Within rev-vdW-DF2, Pt(PF₃)₂ adsorbed on silicon-terminated PtSi(011) (lattice axes b < a < c) with a precoverage of 10.1 Si per nm² (1.58 nm² cell) is found to have a shortest bond from adsorbate Pt to surface Si of 2.41 Å, a longest Pt-P bond length within the adsorbate of 2.27 Å and a longest F-P bond length within the adsorbate of 1.59 Å.